Calculations on YCu4Ga6 (P-6m2) with r²SCAN yield an average DOS within approximately ±0.4 eV of the Fermi level of 0.300 states/eV per atom.
Calculations on La2Ir4CuP3 (P-4m2) with HSE06 yield an average DOS within approximately ±0.4 eV of the Fermi level of 0.249 states/eV per atom.
With WC, we obtain for ScRu2RhGa4 (R-3m) an average DOS within approximately ±0.4 eV of the Fermi level of 0.373 states/eV per atom.
Calculations on the V(S)× defect (site 1 of 4) in Zr2NbMoS8 (Imm2) (24-atom cell) with r²SCAN+rVV10 yield an average DOS within approximately ±0.4 eV of the Fermi level of 0.439 states/eV per atom.
Calculations on the Au(Al) defect in Ti3AlC (C2/m) (1 in 7) with r²SCAN yield an average DOS within approximately ±0.4 eV of the Fermi level of 0.629 states/eV per atom.
Calculations on Sn3BiTe4 (R-3m) with SOGGA yield an average DOS within approximately ±0.4 eV of the Fermi level of 0.489 states/eV per atom.
With r²SCAN, we obtain for Fe substituting for Mo (site 2 of 2) in Mo3Ru5 (P-6m2) (8.33% Fe) an average DOS within approximately ±0.4 eV of the Fermi level of 0.909 states/eV per atom.
Calculations on the As(Ru) defect in RuO2 (ruthenium dioxide) (P4_2/mnm) (1 in 8) with optB88-vdW yield an average DOS within approximately ±0.4 eV of the Fermi level of 0.611 states/eV per atom.
With HSE06, we obtain for La2Ir3CuP4 (P-4m2) an average DOS within approximately ±0.4 eV of the Fermi level of 0.330 states/eV per atom.
With r²SCAN+rVV10, we obtain for the V(Rh)× defect in Ti3Rh2NiGaAl2 (Amm2) (27-atom cell) an average DOS within approximately ±0.4 eV of the Fermi level of 0.604 states/eV per atom.
With rev-vdW-DF2, we obtain for the V(Pt)× defect (site 1 of 3) in La2Pt4Al3Sn (P-4m2) (30-atom cell) an average DOS within approximately ±0.4 eV of the Fermi level of 0.552 states/eV per atom.
Calculations on the Zn(Fe) defect in ZrFeCo4 (F-43m) (1 in 4) with r²SCAN yield an average DOS within approximately ±0.4 eV of the Fermi level of 0.914 states/eV per atom, a spin polarization near E_F of -55.48 %, a total spin magnetic moment of the cell of 31.52 μB and a largest single-site spin moment (m_max) of 3.113 μB.
Calculations on CrPt5P (P4/mmm) with AM05 yield an average DOS within approximately ±0.4 eV of the Fermi level of 0.760 states/eV per atom, a spin polarization near E_F of 69.02 % and a largest single-site spin moment (m_max) of 3.056 μB.
Calculations on In substituting for Ti in TiCoSi (P-62m) (1 in 9) with PBEsol (remark: doubtful: the average over energy may be far from the value at the Fermi level itself, and can even change the other way) yield an average DOS within approximately ±0.4 eV of the Fermi level of 0.725 states/eV per atom.
With PBEsol, we obtain for the Bi(i)× defect in NiIn6Bi2 (P31m) (27-atom cell) (remark: doubtful: the cell, or its vacuum, may be too small for this result) an average DOS within approximately ±0.4 eV of the Fermi level of 0.453 states/eV per atom.
With HSE12s, we obtain for the V(Cu)× defect (site 4 of 5) in Pt4NiCu11 (Fmmm) (32-atom cell) an average DOS within approximately ±0.4 eV of the Fermi level of 0.306 states/eV per atom.
Calculations on ZrNiSi (P4/nmm) with SOGGA yield an average DOS within approximately ±0.4 eV of the Fermi level of 0.650 states/eV per atom.
Calculations on Hf2Zr2FeNiAs2 (Pm) with BEEF-vdW yield an average DOS within approximately ±0.4 eV of the Fermi level of 0.764 states/eV per atom.
Calculations on Ti9In3O2 (P-3m1) with optB86b-vdW+U yield an average DOS within approximately ±0.4 eV of the Fermi level of 0.920 states/eV per atom.
With LDA, we obtain for the V(Zn)× defect (site 2 of 3) in Zn7Al (P-6m2) (48-atom cell) an average DOS within approximately ±0.4 eV of the Fermi level of 0.223 states/eV per atom.
Calculations on a neutral As vacancy in MoPAs (C2/m) (36-atom cell) with HSE06 yield an average DOS within approximately ±0.4 eV of the Fermi level of 0.288 states/eV per atom.
Calculations on a neutral Sc vacancy in MgScCo4B4 (P4/mmm) (40-atom cell) with HSE06 yield an average DOS within approximately ±0.4 eV of the Fermi level of 0.214 states/eV per atom.
Calculations on the Ti(Nb) defect in NbSi2 (niobium disilicide) (P3_112) (1 in 9) with PBEsol yield an average DOS within approximately ±0.4 eV of the Fermi level of 0.322 states/eV per atom.
With r²SCAN-L, we obtain for the Mg(Ti) defect in TiRh7 (Fm-3m) (1 in 4) an average DOS within approximately ±0.4 eV of the Fermi level of 1.024 states/eV per atom.